Computed values

Crystal	Symmetry	Case	Method	Remark	Result
VInY2O7	No. 8	-	SCAN	doubtful	hole mass (harmonic mean over directions) 3.640 m_e
Ti3ZrO8	No. 8	at 10 GPa	DFT-PBE	doubtful	hole mass (harmonic mean over directions) 3.326 m_e
AuI (gold(I) iodide)	No. 138	-	LDA (VWN)	-	hole mass (harmonic mean over directions) 0.457 m_e
Zn3GeO4	No. 8	-	r2SCAN+rVV10	doubtful	hole mass (harmonic mean over directions) 5.092 m_e
BaSrTi2O6 (BST50)	No. 225	-	LAK	doubtful	hole mass (harmonic mean over directions) 1.165 m_e
GeSnSSe	No. 160	-	optB88-vdW	-	hole mass (harmonic mean over directions) 0.221 m_e; shear modulus (Hill average) 20.79 GPa; Young's modulus (Hill average) 52.35 GPa; elastic constant C11 83.82 GPa; elastic constant C12 24.63 GPa
cubic lanthanum aluminate	-	-	PBEsol+D3(BJ)	doubtful	hole mass (harmonic mean over directions) 0.869 m_e
cubic perovskite lead metastannate	-	-	DFT-PBE	doubtful	hole mass (harmonic mean over directions) 1.524 m_e